Simulation summary

Q: What does LC-ωPBE-D3(BJ)/SMD//B3LYP-D4 give for Al-O bond scission by aqueous H2PO4⁻ in Al(OH)2(H2O)-OSi(OH)3 (a model cluster for Al silicate) (plus 3 explicit H2O, etchant conc. 1 M, route beginning with attachment of the incoming group to the metal) (remark: this method missed its lab check; the metal has fewer neighbors than in many solids, so may react far more easily than its film; the metal may hold too few waters; ωB97M-V's barriers on metals are below measured ones; forms with a further bridge, which can be much lower, were left out)?
A: The Gibbs energy of activation at 25 °C taken as the largest increase from the reactants or any preceding minimum is 43.5 kJ mol⁻¹ and the per-bond log10 TST rate (rate in s⁻¹) for 1 M etchant at T = 25 °C is 5.2.

Task: estimate the DLPNO-CCSD(T)/CBS//B3LYP-D4 plus ωB97M-V/SMD solvation result for the wet-etch step in which aqueous HF2⁻ breaks the Ge-Si bond of the SiGe cluster model Ge(SiH3)(OH)2-SiH3 (1 further explicit water, etchant at 1 mol/L, associative path) (remark: this method missed its lab check; rough, as its top isn't a saddle; with so few waters the separated reactants lie too high, so the etchant seems too reactive; ωB97M-V's barriers for Ge and SiGe are far above those from measured etch rates).
Answer: Gibbs energy of activation at 25 °C taken as the largest increase from the reactants or any preceding minimum 139.7 kJ mol⁻¹ and per-bond log10 TST rate (rate in s⁻¹) for 1 M etchant at T = 25 °C -11.7

Task: estimate the LC-ωPBE-D3(BJ)/SMD//B3LYP-D4 result for the aqueous cleavage of the Si-O bond of Si(OH)2-O in the ring Si(OH)2O(SiH2O) (a cluster model of strained SiO2) by acid hydrolysis with H3O⁺ (3 further explicit waters, etchant at 1 mol/L, an alternative to the lowest path found, associative path) (remark: this method missed its lab check; probably too high, as the hydronium must stay beside the bond).
Answer: Gibbs energy of activation at 25 °C taken as the largest increase from the reactants or any preceding minimum 52.3 kJ mol⁻¹

Task: estimate the PBE0-D3(BJ)/SMD//B3LYP-D4 result for the aqueous cleavage of the Si-Si bond of Si(AsH2)(SiH3)(OH)-SiH3 (a cluster model of silicon with arsenic) by HF (3 additional explicit water molecules, 1 M etchant, associative mechanism) (remark: this method missed its lab check).
Answer: Gibbs energy of activation at 25 °C taken as the largest increase from the reactants or any preceding minimum 97.9 kJ mol⁻¹ and per-bond log10 TST rate (rate in s⁻¹) for 1 M etchant at T = 25 °C -4.4

Task: estimate the PBE0-D3(BJ)/SMD//B3LYP-D4 result for the aqueous cleavage of the Si-O bond of Si(OSiH3)2(SiH3)-OSiH3 (a cluster model of silicon's native oxide) by acid hydrolysis with H3O⁺ (3 further explicit waters, etchant at 1 mol/L, an alternative to the lowest path found, direct path with no adduct) (remark: this method missed its lab check; probably too high, as the hydronium must stay beside the bond).
Answer: Gibbs energy of activation at 25 °C taken as the largest increase from the reactants or any preceding minimum 103.7 kJ mol⁻¹

Task: estimate the ωB97M-V/C-PCM//B3LYP-D4 result for ethylenediamine-assisted hydrolysis of the Si–O bond in Si(OH)2F-OSiH3 (SiO2 cluster model) in aqueous solution (3 additional explicit water molecules, 1 M etchant, associative mechanism) (remark: this method missed its lab check).
Answer: Gibbs energy of activation at 25 °C taken as the largest increase from the reactants or any preceding minimum 39.4 kJ mol⁻¹ and per-bond log10 TST rate (rate in s⁻¹) for 1 M etchant at T = 25 °C 5.9

Q: What does ωB97M-V/C-PCM//B3LYP-D4 give for the cleavage of the Si–N bond of the silicon nitride cluster model Si(NH2)2F-NHSiH3 by HF in aqueous solution (3 additional explicit water molecules, 1 M etchant, associative mechanism) (remark: this method missed its lab check; probably overstates the barrier, as another protonated group would leave first; another path, with a much lower barrier, may be taken instead; ωB97M-V's Si-N barriers are far below those from measured etch rates)?
A: The Gibbs energy of activation at 25 °C taken as the largest increase from the reactants or any preceding minimum is 56.8 kJ mol⁻¹ and the per-bond log10 TST rate (rate in s⁻¹) for 1 M etchant at T = 25 °C is 2.8.

Task: estimate the ωB97M-V/C-PCM//B3LYP-D4 result for the aqueous cleavage of the Si-Si bond of SiH3-SiH3 (a cluster model of silicon) by HF2⁻ with NH4⁺ (3 further explicit waters, etchant at 1 mol/L, its parts already together, an alternative to the lowest path found, direct path with no adduct) (remark: this method missed its lab check).
Answer: Gibbs energy of activation at 25 °C taken as the largest increase from the reactants or any preceding minimum 108.6 kJ mol⁻¹

Task: estimate the DLPNO-CCSD(T)/CBS//B3LYP-D4 plus ωB97M-V/SMD solvation result for the aqueous cleavage of the Si-N bond of SiCl(OH)2-NHSiH3 (a cluster model of nitride with leftover Cl) by F⁻ (3 additional explicit water molecules, 1 M etchant, associative mechanism) (remark: this method missed its lab check; a lower path may exist; ωB97M-V's Si-N barriers are far below those from measured etch rates).
Answer: Gibbs energy of activation at 25 °C taken as the largest increase from the reactants or any preceding minimum 88.4 kJ mol⁻¹ and per-bond log10 TST rate (rate in s⁻¹) for 1 M etchant at T = 25 °C -2.7

Q: What does ωB97M-V/SMD//B3LYP-D4 give for the aqueous cleavage of the B-O bond of B(OH)2-OSi(OH)3 (a cluster model of borosilicate glass) by water (helped by NH4⁺) (3 further explicit waters, etchant at 1 mol/L, associative path) (remark: this method missed its lab check)?
A: The Gibbs energy of activation at 25 °C taken as the largest increase from the reactants or any preceding minimum is 65.8 kJ mol⁻¹, the per-bond log10 TST rate (rate in s⁻¹) for 1 M etchant at T = 25 °C is 1.3 and the log k_2 (Eyring, per bond, k_2 in M⁻¹ s⁻¹, 25 °C, infinite dilution) is 1.3.

Task: estimate the r2SCAN-D4/SMD//B3LYP-D4 result for aqueous-phase oxidation by the HO2⁻ anion of the Ge–H bond in SiGe modeled as a Ge(SiH3)(OH)2–H cluster (3 additional explicit waters, etchant concentration 1 mol L⁻¹, via a stepwise oxidation mechanism, not the lowest route located) (remark: this method missed its lab check; ωB97M-V's barriers for Ge and SiGe are far above those from measured etch rates).
Answer: Gibbs energy of activation at 25 °C taken as the largest increase from the reactants or any preceding minimum 56.1 kJ mol⁻¹

Q: What does ωB97M-V/SMD//B3LYP-D4 give for the aqueous cleavage of the Nb-O bond of NbO(OH)2-ONbO(OH)2 (a cluster model of Nb2O5) by HCl (3 further explicit waters, etchant at 1 mol/L, its parts already together, a path on which the metal first binds the new group) (remark: this method missed its lab check; the metal has fewer neighbors than in many solids, so may react far more easily than its film; the metal may hold too few waters; ωB97M-V's barriers on metals are below measured ones; forms with a further bridge, which can be much lower, were left out)?
A: The Gibbs energy of activation at 25 °C taken as the largest increase from the reactants or any preceding minimum is 58.9 kJ mol⁻¹ and the log10 of the pseudo-first-order Eyring rate constant per bond in s⁻¹ at 25 °C and 1 mol/L preassociated etchant is 2.5.

Q: What does ωB97M-V/SMD//B3LYP-D4 give for Si–Si bond rupture on H₂O attack in aqueous medium (silicon represented by the cluster Si(SiH3)2(OH)–SiH3) (no further explicit waters, etchant at 1 mol/L, direct path with no adduct) (remark: this method missed its lab check)?
A: The Gibbs energy of activation at 25 °C taken as the largest increase from the reactants or any preceding minimum is 146.4 kJ mol⁻¹ and the log10 of the reaction rate per bond in 1/s from the Eyring equation for pure water at 25 °C is -12.8.

Task: estimate the DLPNO-CCSD(T)/CBS//B3LYP-D4 plus ωB97M-V/SMD solvation result for the aqueous cleavage of the Si-Si bond of Si(OSiH3)(SiH3)(OH)-SiH3 (a cluster model of silicon with oxygen) by F⁻ (3 additional explicit H₂O, etchant at 1 mol L⁻¹, alternative pathway (associative) rather than the lowest found) (remark: this method missed its lab check).
Answer: Gibbs energy of activation at 25 °C taken as the largest increase from the reactants or any preceding minimum 55.1 kJ mol⁻¹

Task: estimate the ωB97M-V/SMD//B3LYP-D4 result for Ge–H bond rupture in aqueous medium with F⁻ as the etching species (SiGe represented by the cluster Ge(SiH3)3–H) (3 more waters included explicitly, 1 mol dm⁻³ etchant, proceeds directly with no adduct) (remark: this method missed its lab check; a lower path may exist; ωB97M-V's barriers for Ge and SiGe are far above those from measured etch rates).
Answer: Gibbs energy of activation at 25 °C taken as the largest increase from the reactants or any preceding minimum 182.0 kJ mol⁻¹, per-bond log10 TST rate (rate in s⁻¹) for 1 M etchant at T = 25 °C -19.1 and log k_2 (Eyring, per bond, k_2 in M⁻¹ s⁻¹, 25 °C, infinite dilution) -19.1

Task: estimate the ωB97M-V/C-PCM//B3LYP-D4 result for Si–O scission by OH⁻(aq) in the SiF3-OGe(OH)3 cluster representing the oxide of SiGe (3 additional explicit water molecules, 1 M etchant, associative mechanism) (remark: this method missed its lab check).
Answer: Gibbs energy of activation at 25 °C taken as the largest increase from the reactants or any preceding minimum 72.6 kJ mol⁻¹ and per-bond log10 TST rate (rate in s⁻¹) for 1 M etchant at T = 25 °C 0.1

Q: What does r2SCAN-D4/SMD//B3LYP-D4 give for the aqueous cleavage of the Hf-O bond of Hf(OH)3-OHf(OH)3 (a cluster model of HfO2) by HF2⁻ (no further explicit waters, etchant at 1 mol/L, a path on which the metal first binds the new group) (remark: this method missed its lab check; the metal has fewer neighbors than in many solids, so may react far more easily than its film; the metal may hold too few waters; with so few waters the separated reactants lie too high, so the etchant seems too reactive; ωB97M-V's barriers on metals are below measured ones; forms with a further bridge, which can be much lower, were left out)?
A: The Gibbs energy of activation at 25 °C taken as the largest increase from the reactants or any preceding minimum is 58.0 kJ mol⁻¹ and the per-bond log10 TST rate (rate in s⁻¹) for 1 M etchant at T = 25 °C is 2.6.

Task: estimate the r2SCAN-D4/SMD//B3LYP-D4 result for the aqueous cleavage of the Si-N bond of Si(OH)3-NH2 (a cluster model of silicon nitride) by OH⁻ (1 further explicit water, etchant at 1 mol/L, associative path) (remark: this method missed its lab check; with so few waters the separated reactants lie too high, so the etchant seems too reactive; ωB97M-V's Si-N barriers are far below those from measured etch rates).
Answer: Gibbs energy of activation at 25 °C taken as the largest increase from the reactants or any preceding minimum 47.9 kJ mol⁻¹ and per-bond log10 TST rate (rate in s⁻¹) for 1 M etchant at T = 25 °C 4.4

Task: estimate the PBE0-D3(BJ)/SMD//B3LYP-D4 result for Mo–O scission by 2 HF(aq) in the MoO2(OH)-OMoO2OH cluster representing MoO3 (etchant conc. 1 M, its parts pre-associated, 3 added explicit waters, alternate to the lowest path located, metal takes up the entering group first) (remark: this method missed its lab check; the metal has fewer neighbors than in many solids, so may react far more easily than its film; the metal may hold too few waters; ωB97M-V's barriers on metals are below measured ones; forms with a further bridge, which can be much lower, were left out).
Answer: Gibbs energy of activation at 25 °C taken as the largest increase from the reactants or any preceding minimum 27.7 kJ mol⁻¹

Task: estimate the LC-ωPBE-D3(BJ)/SMD//B3LYP-D4 result for the wet-etch step in which aqueous HF2⁻ breaks the Si-O bond of the SiO2 cluster model SiF3-OSi(OSiH3)3 (3 additional explicit H₂O, etchant at 1 mol L⁻¹, alternative pathway (associative) rather than the lowest found) (remark: this method missed its lab check; rough, as a constrained structure stands in for a saddle).
Answer: Gibbs energy of activation at 25 °C taken as the largest increase from the reactants or any preceding minimum 40.1 kJ mol⁻¹

Task: estimate the LC-ωPBE-D3(BJ)/SMD//B3LYP-D4 result for the aqueous cleavage of the Y-O bond of YCl2(H2O)-OY(OH)2(H2O) (a cluster model of Y2O3) by HF2⁻ (3 further explicit waters, etchant at 1 mol/L, a path on which the metal first binds the new group) (remark: this method missed its lab check; the metal has fewer neighbors than in many solids, so may react far more easily than its film; the metal may hold too few waters; ωB97M-V's barriers on metals are below measured ones; forms with a further bridge, which can be much lower, were left out).
Answer: Gibbs energy of activation at 25 °C taken as the largest increase from the reactants or any preceding minimum 48.1 kJ mol⁻¹ and per-bond log10 TST rate (rate in s⁻¹) for 1 M etchant at T = 25 °C 4.4

Q: What does LC-ωPBE-D3(BJ)/SMD//B3LYP-D4 give for Si–O bond scission by HF2⁻(aq) in the As-doped oxide cluster model SiF3-OAs(OH)2 (3 additional explicit water molecules, 1 M etchant, associative mechanism) (remark: this method missed its lab check)?
A: The Gibbs energy of activation at 25 °C taken as the largest increase from the reactants or any preceding minimum is 31.6 kJ mol⁻¹ and the per-bond log10 TST rate (rate in s⁻¹) for 1 M etchant at T = 25 °C is 7.3.

Task: estimate the ωB97M-V/C-PCM//B3LYP-D4 result for the aqueous HF + HCl etch step that breaks the Si-O bond of the SiO2 model cluster Si(OSiH3)3-OH (microsolvated by 3 additional H2O, c(preassociated etchant) = 1 mol/L, associative path) (remark: this method missed its lab check).
Answer: Gibbs energy of activation at 25 °C taken as the largest increase from the reactants or any preceding minimum 71.2 kJ mol⁻¹ and log10 of the pseudo-first-order Eyring rate constant per bond in s⁻¹ at 25 °C and 1 mol/L preassociated etchant 0.3

Q: What does ωB97M-V/C-PCM//B3LYP-D4 give for HF-induced splitting of SiF3-OSi(OH)3 (SiO2 model cluster) at its Si–O bond with H3O⁺ as co-reactant under aqueous conditions (microsolvated by 3 additional H2O, c(preassociated etchant) = 1 mol/L, associative path) (remark: this method missed its lab check)?
A: The Gibbs energy of activation at 25 °C taken as the largest increase from the reactants or any preceding minimum is 57.9 kJ mol⁻¹ and the log10 of the pseudo-first-order Eyring rate constant per bond in s⁻¹ at 25 °C and 1 mol/L preassociated etchant is 2.7.